orthorhombic ZrPdPt7 [No. 42] was studied in AM05 (remark: doubtful: it includes the strain energy of another functional's geometry), where its alloy formation enthalpy from the I4/mmm parent compounds ZrPt8 and ZrPd8 equals -9.438 meV atom⁻¹.